First-principles data

MnCl4 [P2/c], neutral Cl interstitial, 30-atom cell, Cl-rich / MACE-MPA-0 (machine-learned potential) (remark: doubtful: it includes the strain energy of another functional's geometry) / formation energy 1.1 eV
In₂AlP₃ [P2₁, monoclinic], neutral vacant P site (VP) (next to 3 Al and 1 In), 24-atom supercell, elemental reference states / PET-OMat-S (machine-learned potential) / formation energy 3.3 eV
CdZn₇SeTe₇ [P1, triclinic], neutral interstitial Se (Seᵢ), 32-atom supercell, elemental reference states / PET-OMat-S (machine-learned potential) / formation energy 1.5 eV
ZrCu₇Al₅ [C2, monoclinic], neutral vacant Cu site (VCu) (site 1 of 3), 26-atom supercell, elemental reference states / LAK (remark: doubtful: it includes the strain energy of another functional's geometry) / formation energy 1.5 eV
Cu₂GaAl₃ [P-4m2, tetragonal], neutral vacant Al site (VAl) (site 2 of 3), 48-atom supercell, elemental reference states / GGA-PBEsol (remark: doubtful) / formation energy 2.2 eV
Ta₆Nb₅ [C2/m, monoclinic], neutral vacant Ta site (VTa) (site 3 of 3), Ta-rich environment, 33 atoms per supercell / vdW-DF3-opt2 (remark: doubtful: it includes the strain energy of another functional's geometry) / formation energy 3.1 eV
NaTlSbCl₆ [P312, trigonal], neutral O at an interstitial site (Oᵢ), 27-atom supercell, elemental reference states / SCAN (remark: doubtful: it includes the strain energy of another functional's geometry) / formation energy -0.1 eV
SrZnBiSb [C2/m, monoclinic], neutral vacant Zn site (VZn), 32-atom supercell, elemental reference states / HSE (remark: doubtful: it includes the strain energy of another functional's geometry) / formation energy 0.6 eV
V₂Ir₃Pt₃ [P-6m2, hexagonal], neutral antisite Ir on the vanadium sublattice (Ir_V) (site 2 of 2), 24-atom supercell, elemental reference states / r²SCAN / formation energy 2.7 eV
HgZn3S3Se [R3m], neutral Se-on-S antisite (site 5 of 6), 48-atom cell, from the pure elements / mBEEF (remark: doubtful: it includes the strain energy of another functional's geometry) / formation energy 0.3 eV
TaCuGe₂ [P4/nmm, tetragonal], neutral B at an interstitial site (Bᵢ), 32-atom supercell, elemental reference states / r2SCAN+SOC (remark: doubtful: it includes the strain energy of another functional's geometry) / formation energy 2.3 eV
YScIrNi [F-43m, cubic], neutral antisite Ir on the Y sublattice (IrY), 32-atom supercell, elemental reference states / r2SCAN+rVV10 / formation energy 2.0 eV
BeHg₃Zn₂Te₆ [Cm, monoclinic], neutral vacant Zn site (VZn) (site 1 of 2), 36-atom supercell, elemental reference states / r²SCAN / formation energy 2.1 eV
CrPdAu₂ [P4/mmm, tetragonal], neutral antisite Pd on the Cr sublattice (PdCr), 32-atom supercell, elemental reference states / r²SCAN / formation energy 0.2 eV
V₃RuRh₄ [Amm2, orthorhombic], neutral vacant vanadium site (Va_V) (site 1 of 3), 32-atom supercell, elemental reference states / GGA-PBEsol / formation energy 3.0 eV
Mg₃ZnSn₂O₈ [Imm2, orthorhombic], neutral antisite Zn on the Sn sublattice (ZnSn), 28-atom supercell, elemental reference states / r2SCAN+D3(BJ)-ATM / formation energy 4.6 eV
Sn₃SiO₈ [Immm, orthorhombic], neutral interstitial O (Oᵢ), 36-atom supercell, elemental reference states / GGA-PBEsol / formation energy 1.9 eV
iron phosphate [P-1, triclinic], neutral H at an interstitial site (Hᵢ), 36-atom supercell, elemental reference states / GGA-PBEsol / formation energy -0.4 eV
Ta₅B₂P [Fmmm, orthorhombic], neutral vacant Ta site (VTa) (9-fold site), 32-atom supercell, elemental reference states / PET-OMAD-S (machine-learned potential) / formation energy 3.7 eV
SiGe₅N₈ [Pm, monoclinic], neutral antisite Si on the Ge sublattice (SiGe) (site 5 of 5), 28-atom supercell, elemental reference states / SevenNet-l3i5 (machine-learned potential) / formation energy -2.3 eV
BaCaRh₂Ge₂ [P4mm, tetragonal], neutral antisite Rh on the Ge sublattice (RhGe) (site 1 of 2), 24-atom supercell, elemental reference states / r²SCAN / formation energy 1.9 eV
RuRh₅Pd₂ [I4/mmm, tetragonal], neutral vacant Pd site (VPd), 32-atom supercell, elemental reference states / DFT-LDA (remark: doubtful: it includes the strain energy of another functional's geometry) / formation energy 2.3 eV
Al₂Te₂ClI [Cm, monoclinic], neutral vacant Te site (VTe) (site 2 of 2), 36-atom supercell, elemental reference states / PET-OMat-S (machine-learned potential) (remark: doubtful: it includes the strain energy of another functional's geometry) / formation energy 2.3 eV
CaMgAl₄ [F-43m, cubic], neutral antisite Mg on the Al sublattice (MgAl), 48-atom supercell, elemental reference states / HSE (remark: doubtful: it includes the strain energy of another functional's geometry) / formation energy 0.2 eV